According to DFT-r2SCAN, Dy2SbSe in Pmmn has a mass per unit volume of 8.21 g cm⁻³, a formation energy ΔE_cp relative to the most competing phases of 9 meV per atom and a density of states at the Fermi level of 0.32 per eV per atom.
At the r²SCAN+rVV10, against HSE06's band edges level, Mo at the Sn position in Sn3O4 in P2_1/c shows a donor ionization energy ΔE_D from the conduction band edge of 1.24 eV and a depth ΔE of the deepest defect level from the closer of E_c and E_v of 1.24 eV.
At the DFT-r2SCAN level, a (110) slab of GdLu3O6 in Ibca shows a γ_surf of 1.38 J m-2.
At the r²SCAN+rVV10 level, Ca4BiBr5 in C2/m shows a ΔH_f of -1.98 eV atom⁻¹.
According to DFT-HSE06, KY4Cu3W8O32 in C2 has a total magnetic moment per atom of 0.00 μB/atom.
At the DFT-r2SCAN level, MnAl7Ti8N16 in P-1 shows a mean atomic volume of 9.0 Å3/atom.
At the DFT-r2SCAN level, interstitial Fe in Zr15N16 in P-1 shows a binding energy of an extra iron atom to the host lattice of -0.82 eV, a ΔV on adding one Fe atom of -0.2 Å³ and a change in total magnetization of the cell upon insertion of one Fe atom of 3.84 Bohr magnetons.
At the DFT (LDA) level, Hf5O2N5 in C2/m shows a shear elastic modulus of 151 GPa and a Young's modulus (Y) of 381 GPa.